Compound	Symmetry	Case	Functional	Remark	Result
Hf6CO	P-31c, no. 163	tellurium dissolved at low concentration	r²SCAN	it replaces Hf; with a chemical potential of -0.06 eV for the replaced atom	solution energy E_sol (elemental solute reference) 1.76 eV
InSbS3(102) slab	Pnma, no. 62	S termination above InSbS	r2SCAN+rVV10	-	specific surface energy 0.37 J m-2
V2O3(OH)2	C2/m, no. 12	-	r2SCAN+U+rVV10	-	exfoliation energy per unit area 60.2 meV Å⁻²; energy cost per atom of exfoliating a layer 116 meV atom⁻¹; interlayer binding energy without relaxation of the isolated layer 77.4 meV Å⁻²; monolayer ionization potential 5.17 eV
AlH2P3O10·2H2O(100) slab	P2/c, no. 13	H termination above half a plane of O, H, H, half a plane of O and P, from the bulk band edges	HSE06	-	ionisation energy 7.88 eV
NiSi3P2(11-1) slab	P1, no. 1	0.5 Si (out of 2 Si) termination above 2 P	r²SCAN	-	WF 5.36 eV
CuGeO3(10-2) slab	P2_1/c, no. 14	O termination above CuGeO	r²SCAN	-	sphere-integrated magnetic moment of the topmost copper atoms 0.65 μ_B
DyFeO3 orthoferrite(121) slab	-	O termination above 2 O, O and O	r2SCAN+U	-	specific surface energy 1.38 J m-2
TiCr2AlC2(0001) slab	P6_3/mmc, no. 194	Cr termination above C	r²SCAN	-	WF 4.56 eV